Calculated properties

| formula | symmetry | system | functional | remark | ideal hydrostatic tensile strength (first peak of the true stress) [GPa] | engineering mean linear strain at the peak stress [%] |
|---|---|---|---|---|---|---|
| TiN | Fm-3m | in hydrostatic tension | RPBE | not checked against measurements; in r2SCAN an instability sets in before the peak | 44.1 | 16 |